DFT results

optB88-vdW predicts that BiCs4SbO5 (Cm) (remark: doubtful: the cell and its end members may not have kept one structure) has a mixing enthalpy with respect to Cm Cs4Sb2O5 and Cm Cs4Bi2O5 of -2.579 meV/atom.